Computed values

Compound & Symmetry & System & Theory & Result \\
\hline
RhCuNi2Pd2 & I4mm & - & PET-OMat-S (machine-learned potential) & bulk modulus 172 GPa \\
platinum(II) sulfide & P4$_2$/m & Mo$_{\mathrm{Pt}}$ (site 3 of 3), 1 of 16 replaced & r2SCAN & net spin moment of the cell 3.926 μB; largest spin moment on one atom 2.512 μB \\